Mg-Zr co-doped wurtzite AlN with 16.7% Mg and 16.7% Zr on the cation sites, fully relaxed Al₃₂Mg₈Zr₈N₄₈ supercell, one special quasi-random structure by DFT-HSE06 → static permittivity perpendicular to c (at fixed strain) 9.32, static permittivity along c (at fixed strain) 12.82
wurtzite GaN with Er on 33.3% of the cation sites, stress-free, one quasi-random Ga32Er16N48 cell by DFT-HSE06 (remark: not checked against measurements) → static permittivity perpendicular to c (at fixed strain) 10.63, static permittivity along c (at fixed strain) 13.61
Zn-Ti co-doped wurtzite AlN with 12.5% Zn and 12.5% Ti on the cation sites, fully relaxed Al₃₆Zn₆Ti₆N₄₈ supercell, one special quasi-random structure by DFT-r2SCAN → static permittivity perpendicular to c (at fixed strain) 9.40, static permittivity along c (at fixed strain) 12.04
wz-GaN with a cation-site Sc concentration of 33.3%, (0001) film, +1% epitaxial strain, one Ga₃₂Sc₁₆N₄₈ SQS supercell by DFT-PBEsol (remark: not checked against measurements) → static permittivity perpendicular to c (at fixed strain) 11.48, static permittivity along c (at fixed strain) 14.70